## low quartz (SiO₂), substitutional C impurity at the Si site, charge +1, spin 1/2, about C1 symmetry, nucleus: O with 2 Si at 1.60 to 1.62 Å, 2.58 Å from the atom with the most spin
r2SCAN on HSE06 geometries results
e²qQ/h for ¹⁷O: -4.93 MHz
net spin within the atom's Voronoi cell: 0.064 electrons

## m-HfO₂, substitutional Mo impurity at the Hf site, charge -1, spin 3/2, about C1 symmetry, nucleus: O with 2 Hf at 2.00 to 2.11 Å and 1 Mo at 2.02 Å, 2.02 Å from the atom with the most spin
r2SCAN on HSE06 geometries results
e²qQ/h for ¹⁷O: -1.37 MHz
net spin within the atom's Voronoi cell: 0.093 electrons